[r²SCAN with HSE06 band edges] AgMnO4 (P21/c), Cr on Mn's site, in equilibrium with the phases into which the crystal would decompose: defect formation energy with EF halfway between the VBM and CBM = 0.36 eV
[HSE06] glassy O45.45Si36.36N18.18, Cl replacing N (Cl_{N}), arithmetic mean over sites (remark: this method failed its lab check in oxides; a learned potential made the glass; HSE06 spreads holes too much in silica; the carrier often lies away from the defect): charge-state transition level (2+/+) referenced to the VBM = 1.85 eV, charge-state transition level (2+/+) under the CBM = 3.60 eV, charge-state transition level (+/0) referenced to the VBM = 1.15 eV, donor ionization energy (+/0) = 4.30 eV, charge-state transition level (2+/0) referenced to the VBM = 1.50 eV, charge-state transition level (2+/0) under the CBM = 3.95 eV
[r²SCAN+rVV10 with HSE06 band edges] rhombohedral TlBiS2(0001) on cubic PbTe(111) (remark: this method missed its lab check): VBO (TlBiS2 relative to PbTe) = -0.12 eV, CBO (TlBiS2 relative to PbTe) = -0.08 eV
[r²SCAN+rVV10] CsAgCu2Br6 (No. 2): formation energy = -0.7 eV per atom
[G0W0@HSE06] B1 silver bromide, r2SCAN-optimized structure: calculated smallest direct band-gap energy Eg,dir = 4.46 eV [expt.: AgBr (phase not stated): smallest direct gap 4.44 eV (4.2 K, exciton peak plus binding energy, optical absorption)]
[r2SCAN] Ca3PtAl3Sn2 (No. 189): principal EFG component Vzz at the Pt site = -3.04 ×10²¹ V/m², (Vxx − Vyy)/Vzz at the Pt site = 0.00
[r²SCAN+rVV10] MgPSeS2 (No. 12): r.m.s. amplitude of vibration of selenium parallel to the a axis at 298 K = 0.089 Å, rms displacement of Se along the b axis at 298 K = 0.110 Å, square root of the c-axis mean-square displacement (MSD) of Se at 298 K = 0.110 Å, r.m.s. amplitude of vibration of sulfur parallel to the a axis at 298 K = 0.104 Å, rms displacement of S along the b axis at 298 K = 0.094 Å, square root of the c-axis mean-square displacement (MSD) of S at 298 K = 0.121 Å
[r²SCAN+rVV10] Ca2SnAs2 (No. 127): visible transmittance T_vis at a film thickness of 10 nm = 41 %